Computed values

- reaction W((CH3)3CN)(N(CH3)2)2* → W((CH3)3CN)(N(CH3)2)* + N(CH3)2* on W(110): rev-vdW-DF2 (remark: this method missed its lab check) activation barrier from the adsorbed reactant 1.04 eV
- amorphous indium zinc oxide with an atomic In:Zn ratio of 2:1, O atom (bonded to 2 In and 2 Zn; 2.51 Å from the defect) at an O vacancy holding one H (charge +1; as H on metal; the missing O was bonded to 3 In and 1 Zn; nearest metals Zn at 1.8 Å, In at 2.1 Å, In at 2.3 Å, In at 2.6 Å and In at 3.4 Å): LAK on r2SCAN geometries (remark: such values missed their lab check; a learned potential made the glass) quadrupole coupling C_Q of ¹⁷O 3.14 MHz
- krypton–cadmium neutral-atom pair in isolation, lowest electronic state found, relative to the separated-atom limit: scalar-relativistic CCSD(T) (remark: not checked against measurements) interaction energy (1.6 Å apart) 19.89 eV, interaction energy (1.8 Å apart) 10.05 eV, interaction energy (2 Å apart) 5.283 eV, interaction energy (2.2 Å apart) 2.887 eV, interaction energy (2.4 Å apart) 1.624 eV, interaction energy (2.6 Å apart) 0.925 eV
- NH$_{2}$/NH-terminated a-Si$_{3}$N$_{4}$ (4.3 NH$_{2}$ nm⁻², 4.3 NH nm⁻²), C atom (bonded to 3 H and C; one of 3 alike) of intact adsorbed AlEt3, surface coverage 0.86 nm⁻²: r2SCAN+rVV10 (remark: one small patch, and a learned potential made the glass; the surface is metastable, as it has a lower form) shortest bond length C-H 1.09 Å, longest bond length C-H 1.10 Å, bond length C-C 1.54 Å, height above the adsorbate-free surface's top heavy atom 1.5 Å
- elementary step MoO(C$_{2}$H$_{4}$)Cl$_{2}$* + * → MoOCl$_{2}$* + C$_{2}$H$_{4}$* on Mo(110): rev-vdW-DF2 (remark: this method missed its lab check; further bonds break past the saddle) activation barrier from the adsorbed reactant 0.64 eV
- monoclinic zirconia, C replacing O (C$_{O}$), charge +2, spin 1, on the O site with 3 Zr at a mean 2.09 Å, about C1 symmetry, nucleus: Zr with 6 O at 2.03 to 2.19 Å and 1 C at 2.40 Å, 2.4 Å from the atom with the most spin: DD-PBE0 on HSE06 geometries (remark: this charge is never the stable one; the ground state is unsure; the isotropic part lacks core polarization) axial ⁹¹Zr hyperfine coupling b (A∥ = a + 2b) -5.49 MHz
- otherwise H-covered 3C-SiC(001)-2×1, band of the Si-H stretch of SiH bonded to two C and Si (one mode per cell) at the reacting site after the step C2H2(g) → C2H2* (at the two atoms of one dimer (bare Si and bare Si)), A$_{cell}$ = 1.5 nm²: r2SCAN+rVV10 (remark: the product may have lower forms) harmonic wavenumber 2155 cm-1, anharmonic wavenumber (Morse estimate) 2075 cm-1, harmonic wavenumber with D in place of H 1550 cm-1
- C54 titanium disilicide, Ir replacing Ti (Ir$_{Ti}$): r2SCAN (remark: not checked against measurements) relaxation volume -4.9 Å³, slope of the formation energy with tensile biaxial strain in the (001) plane 73 meV/%, slope of the formation energy with tensile strain under uniaxial stress along [100] 53 meV/%
- gas-phase reaction WF6 + H2O → WF5(OH) + HF: transition-state theory on ωB97M(2)//PBE0-D3(BJ) (remark: not checked against measurements; the barrier from the reactants' complex may be much higher) log10 of the rate per molecule in s⁻¹ under 100 Pa of the co-reactant (200 °C) -5.5, log10 of the rate per molecule in s⁻¹ under 100 Pa of the co-reactant (300 °C) -4.0, log10 of the rate per molecule in s⁻¹ under 100 Pa of the co-reactant (400 °C) -3.0
- vacancy-compensated Ba-doped Pca2₁ ZrO$_{2}$, Ba on 3.12% of cation sites and vacancies on 1.56% of O sites, (001) layer under equibiaxial strain of -2%, one Zr$_{31}$BaO$_{63}$ special quasi-random cell, domain-wall-free switching through Pbcm with oxygen displaced across the cation layers: PBEsol (remark: the same calculation in r2SCAN+rVV10 missed its lab check; real films switch at far lower fields) intrinsic coercive field from the path's steepest slope (forward) 18.1 MV/cm, intrinsic coercive field from the path's steepest slope (backward) 15.9 MV/cm
- gas-phase dissociative ionization e⁻ + MoCl3(OMe) → MoCl3 + OCH3⁺ (rearranged) + 2 e⁻: r2SCAN-D4//ωB97X-D3(BJ) (remark: not checked against measurements) thermochemical threshold energy at 0 K 10.76 eV
- OH-terminated α-cristobalite SiO$_{2}$(101) with 4.9 single Si-OH groups per nm², band of the O-H stretch of OH bonded to Si (one mode per cell) at the reacting site after the step O-SiH2I* + H2O → O-SiH2(OH)* + HI (earlier: SiH2I2 binds at O-H and loses I as HI), A$_{cell}$ = 1.6 nm²: rev-vdW-DF2 (remark: such values missed their lab check in r2SCAN+rVV10; the product may have lower forms) harmonic wavenumber 3630 cm-1
- an isolated pair of neutral O and S atoms, lowest electronic state found, relative to the separate atoms: scalar-relativistic MP2 (remark: not checked against measurements) interaction energy (0.35 Å apart) 864.4 eV, interaction energy (0.4 Å apart) 615.1 eV, interaction energy (0.45 Å apart) 453.2 eV, interaction energy (0.5 Å apart) 344.8 eV, interaction energy (0.6 Å apart) 213.5 eV, interaction energy (0.7 Å apart) 123.4 eV
- SiCl4 adsorbed on Si/Ti-terminated Ti5Si3(0001): r2SCAN+rVV10//rev-vdW-DF2 (remark: the same calculation in rev-vdW-DF2 missed its lab check on binding energies; run without spin, with rev-vdW-DF2's change with spin added; the program warned about an electronic state; some starts fell apart, so it may be short-lived) harmonic free energy of adsorption at 10 Pa (200 °C) -1.10 eV, harmonic free energy of adsorption at 10 Pa (300 °C) -0.86 eV, harmonic free energy of adsorption at 10 Pa (400 °C) -0.62 eV
- ZnInGaO4 [R3m], Ta on Zn's site, ordered model, charge +3, no free-carrier scattering, 1e20 defects/cm³, averaged over directions: r2SCAN + T-matrix and Boltzmann transport (remark: this method missed its lab check on dopants that give free carriers; the defect's scattering is probably a little low; the real, disordered material conducts heat much less well) lattice thermal conductivity at 300 K (free paths limited by boundaries to 20 nm) 4.45 W/(m K), lattice thermal conductivity at 300 K (free paths limited by boundaries to 100 nm) 6.84 W/(m K), lattice thermal conductivity at 300 K (free paths limited by boundaries to 1000 nm) 10.9 W/(m K)
- gas-phase dissociative ionization e⁻ + SnMe(NMe2)3 → SnMe(NMe2)2 + NMe2⁺ + 2 e⁻: ωB97M-V//ωB97X-D3(BJ) (remark: not checked against measurements; a ground state's spin is unsure; the ion is taken intact, though it has a lower isomer) thermochemical threshold energy at 0 K 11.37 eV